cubic O3Y2 in Ia-3, hydrogen–hydrogen defect pair (H_i–H_i), charge -1, spin 1/2, about C3 symmetry, nucleus: Y with 6 O at 2.25 to 2.34 Å, 4.44 Å from the atom with the most spin, mean of 3 alike | PBEsol on HSE06 geometries (remark: this charge is never the stable one; the isotropic part lacks core polarization) | isotropic ⁸⁹Y hyperfine coupling a -2.30 MHz | axial ⁸⁹Y hyperfine coupling b (A∥ = a + 2b) -0.27 MHz